According to B3LYP, BiAs2PSe2Te4 [Pm, monoclinic] (remark: doubtful) has a calculated band gap of 0.77 eV.